Simulation summary

[r2SCAN+rVV10] graphite (C) (P63/mmc): softest optical mode frequency at q = 0 (negative if unstable) = 46.52 cm^-1
[PET-OMAD-S (machine-learned potential)] Pb₄C₃Ge (P-4m2, no. 115): softest optical mode frequency at q = 0 (negative if unstable) = 38.98 cm^-1
[PET-MAD-S 1.6+D3(BJ) (machine-learned potential)] Mo₂S₂SeTe (P3m1, no. 156), ε_[0001] = +2%, uniaxial: softest optical mode frequency at q = 0 (negative if unstable) = 25.50 cm^-1
[LDA] orthorhombic SiS₂ (remark: doubtful: it relaxed to a cell whose proportions differ from the given one's by over 8%): softest optical mode frequency at q = 0 (negative if unstable) = 83.28 cm^-1
[PET-OMat-S (machine-learned potential)] PtTi₃GeSi₃ (Pm, no. 6): softest optical mode frequency at q = 0 (negative if unstable) = 94.81 cm^-1
[PET-OMat-S (machine-learned potential)] TiSi (Cmmm, no. 65), ε_[001] = +1%, uniaxial: softest optical mode frequency at q = 0 (negative if unstable) = 140.9 cm^-1
[r²SCAN] rocksalt TiN, ε_[001] = +1%, uniaxial: softest optical mode frequency at q = 0 (negative if unstable) = 490.9 cm^-1
[GGA-PBEsol] NbWSi (P-62m): softest optical mode frequency at q = 0 (negative if unstable) = 119.0 cm^-1
[MACE-MPA-0 (machine-learned potential)] ZnSnO₃ (C2/m, no. 12): softest optical mode frequency at q = 0 (negative if unstable) = 80.95 cm^-1
[LDA] TlInN2 (Cm): softest optical mode frequency at q = 0 (negative if unstable) = 55.14 cm^-1
[LDA] CdMgSSe (R3m, no. 160): softest optical mode frequency at q = 0 (negative if unstable) = 46.01 cm^-1
[PET-OMAD-S (machine-learned potential)] brizziite (NaSbO₃), +2.4% equibiaxial strain in (0001), other strain components zero: softest optical mode frequency at q = 0 (negative if unstable) = 139.1 cm^-1
[MACE-MPA-0 (machine-learned potential)] CuPtMn₂ (F-43m, no. 216) (remark: not the ground state): softest optical mode frequency at q = 0 (negative if unstable) = 140.8 cm^-1
[rVV10] Pt₂S₂SeTe (P3m1, no. 156): softest optical mode frequency at q = 0 (negative if unstable) = -202.7 cm^-1
[PBE+D3(BJ)] ZnHgI₄ (P-4m2, no. 115): softest optical mode frequency at q = 0 (negative if unstable) = 13.41 cm^-1, orientationally averaged electronic relative permittivity εr,∞ = 5.385
[SevenNet-0 (machine-learned potential)] antiperovskite Cr₃GaN (Pm-3m, no. 221), ε_biax = -2.4% in the (001) plane: softest optical mode frequency at q = 0 (negative if unstable) = 36.70 cm^-1
[GGA-PBE] cubic PbZrO3 (Pm-3m): softest optical mode frequency at q = 0 (negative if unstable) = -124.2 cm^-1, orientationally averaged electronic relative permittivity εr,∞ = 6.791, n_avg (long-wavelength limit, mean over directions) = 2.606, optical anisotropy Δn (ne − no) = 0.000; vs experimental value: PbZrO3 (Pbam): electronic permittivity = 4.8, refractive index = 2.16 (at 589 nm, least principal value)
[MACE-MPA-0 (machine-learned potential)] Ba₃CdSn₄O₁₂ (Pmm2, no. 25): softest optical mode frequency at q = 0 (negative if unstable) = -100.7 cm^-1
[GGA-PBEsol] K₂GaBO₄ (F-43m, no. 216): softest optical mode frequency at q = 0 (negative if unstable) = -214.9 cm^-1
[GGA-PBEsol] tetragonal perovskite BaTiO₃, +3% equibiaxial strain in (100), other strain components zero: softest optical mode frequency at q = 0 (negative if unstable) = -243.7 cm^-1
[GGA-PBEsol] Ag₂CuIn (P4/mmm, no. 123): softest optical mode frequency at q = 0 (negative if unstable) = 79.99 cm^-1
[PET-MAD-S 1.6 (machine-learned potential)] CuGaSTe (R3m, no. 160), ε_[0001] = -2%, uniaxial: softest optical mode frequency at q = 0 (negative if unstable) = 52.20 cm^-1
[PET-MAD-S 1.6 (machine-learned potential)] GaAlPSb (Pmm2): softest optical mode frequency at q = 0 (negative if unstable) = 80.11 cm^-1
[PET-OMat-S (machine-learned potential)] Al₈P₃As₅ (Pm, no. 6): softest optical mode frequency at q = 0 (negative if unstable) = 60.86 cm^-1